1. F-43m SiGe host with manganese incorporated at 1.56% of the germanium lattice positions (3.7×10²⁰ cm⁻³), atomically ordered alloy, neutral dopants on a regular lattice, r2SCAN cell of the dopant-free crystal, SOC off: r²SCAN (remark: not checked against measurements; its carriers are neither clearly free nor bound) conduction band energy at the L point with respect to the CBM in the pristine host 0.421 eV, doping-induced change in the conduction valley offset EL − Ec 0.019 eV
2. SiGe (F-43m) with S on 1.56% of the Ge sites (3.7×10²⁰ cm⁻³), ordered alloy, periodic array of neutral dopants, at the undoped r2SCAN lattice, site symmetry -43m, no spin-orbit coupling: LAK on r²SCAN geometries (remark: not checked against measurements; another form is close in energy, and other methods may prefer it; its carriers are neither clearly free nor bound) conduction band energy at the L point with respect to the CBM in the pristine host 0.451 eV
3. I-doped ZnTe (F-43m, 6.25% of Te sites substituted, 1.1×10²¹ cm⁻³), without spin-orbit coupling, r2SCAN+rVV10 cell size and shape kept as before doping, periodically spaced neutral dopants: HSE06 on r²SCAN geometries (remark: not checked against measurements) conduction band energy at the L point with respect to the CBM in the pristine host 0.398 eV, doping-induced change in the conduction valley offset EL − Ec 0.038 eV
4. F-43m GaP host with sulfur incorporated at 3.12% of the phosphorus lattice positions (7.7×10²⁰ cm⁻³), periodic dopants in the neutral charge state, lattice vectors of the r2SCAN-relaxed undoped host, spin-orbit effects omitted: LAK on r²SCAN geometries (remark: not checked against measurements) conduction band energy at the L point with respect to the CBM in the pristine host 0.230 eV, doping-induced change in the conduction valley offset EL − Ec 0.029 eV, energy of the zone-centre electron valley measured from the conduction-band edge, without doping 0.665 eV, Γ-valley energy relative to the conduction band edge (doped minus undoped) -0.034 eV
5. Sb-doped ZnTe (F-43m, 6.25% of Te sites substituted, 1.1×10²¹ cm⁻³), without spin-orbit coupling, r2SCAN+rVV10 cell size and shape kept as before doping, periodically spaced neutral dopants: HSE06 on r²SCAN geometries (remark: not checked against measurements) conduction band energy at the L point with respect to the CBM in the pristine host 0.398 eV, doping-induced change in the conduction valley offset EL − Ec -0.031 eV
6. F-43m GaP host with aluminum incorporated at 3.12% of the gallium lattice positions (7.7×10²⁰ cm⁻³), periodic dopants in the neutral charge state, lattice vectors of the r2SCAN-relaxed undoped host, spin-orbit effects omitted: r²SCAN (remark: not checked against measurements) conduction band energy at the L point with respect to the CBM in the pristine host 0.184 eV, doping-induced change in the conduction valley offset EL − Ec 0.021 eV, energy of the zone-centre electron valley measured from the conduction-band edge, without doping 0.486 eV, Γ-valley energy relative to the conduction band edge (doped minus undoped) 0.040 eV
7. SiGe (F-43m) with Se on 3.12% of the Si sites (7.3×10²⁰ cm⁻³), ordered alloy, periodic array of neutral dopants, at the undoped r2SCAN lattice, site symmetry -43m, no spin-orbit coupling: LAK on r²SCAN geometries (remark: not checked against measurements; its carriers are neither clearly free nor bound) conduction band energy at the L point with respect to the CBM in the pristine host 0.451 eV
8. GaSb (F-43m) with Ca on 3.12% of the Ga sites (5.5×10²⁰ cm⁻³), periodic array of neutral dopants, at the undoped r2SCAN+rVV10 lattice, site symmetry 3m, no spin-orbit coupling: r²SCAN (remark: not checked against measurements; another form is close in energy, and other methods may prefer it) conduction band energy at the L point with respect to the CBM in the pristine host 0.194 eV, doping-induced change in the conduction valley offset EL − Ec -0.057 eV, EΔ − E_CBM (undoped, valley at k = 0.81 kX) 0.557 eV, doped-minus-undoped energy of the conduction valley at fraction 0.81 along Γ–X, each referenced to its own band edge -0.129 eV
9. F-43m GaSb host with magnesium incorporated at 3.12% of the gallium lattice positions (5.5×10²⁰ cm⁻³), without spin-orbit coupling, r2SCAN+rVV10 cell size and shape kept as before doping, periodically spaced neutral dopants: r²SCAN (remark: not checked against measurements) conduction band energy at the L point with respect to the CBM in the pristine host 0.194 eV, doping-induced change in the conduction valley offset EL − Ec -0.022 eV, EΔ − E_CBM (undoped, valley at k = 0.81 kX) 0.557 eV, doped-minus-undoped energy of the conduction valley at fraction 0.81 along Γ–X, each referenced to its own band edge -0.030 eV
10. S-doped SiGe (F-43m, 6.25% of Si sites substituted, 1.5×10²¹ cm⁻³), periodically doped ordered alloy, neutral dopants in the -43m-symmetric configuration, cell held at the pristine r2SCAN size and shape, no spin-orbit interaction: TASK on r²SCAN geometries (remark: not checked against measurements; another form is close in energy, and other methods may prefer it; its carriers are neither clearly free nor bound) conduction band energy at the L point with respect to the CBM in the pristine host 0.541 eV